DFT results

AlInSbBi in Pmm2
functional: PBE+D3
remark: doubtful: it includes the strain energy of another functional's geometry
energy of mixing from In2SbBi and Al2SbBi in the P4mm structure: 50.70 meV/atom

ordered SiTe1.5S0.5 in C2
functional: DFT-PBE
longitudinal speed of sound in a polycrystal: 2.740 km/s
transverse speed of sound in a polycrystal: 1.658 km/s
elastic Debye temperature: 171.3 K

In2GaB3Al2P8 in Pm
functional: DFT-PBEsol
calculated band gap: 0.3 eV

W2MoN3 in P-62m
functional: PET-MAD-S 1.6 (machine-learned potential)
elastic constant C44: 83.28 GPa
Poisson's ratio (Hill average): 0.332
longitudinal speed of sound in a polycrystal: 5.944 km/s
transverse speed of sound in a polycrystal: 2.981 km/s
elastic Debye temperature: 460.5 K

NiAl in R-3m, (11-20) surface, 5.5 Å film
functional: DFT (LDA)
remark: doubtful
density of states within about 0.2 eV of the Fermi level: 0.575 states/eV per atom

TaMoN (100) surface in P4/nmm, 4.6 Å thick
functional: DFT-r2SCAN
remark: doubtful: it includes the strain energy of another functional's geometry
surface energy: 3.3 J/m2

Ti3CN2 in C2/m
functional: DFT-r2SCAN
formation energy: -1.7 eV/atom

LaSiGeTaO8 in I-4m2, (100) surface, 6.9 Å film
functional: DFT-r2SCAN
calculated smallest direct gap: 3.453 eV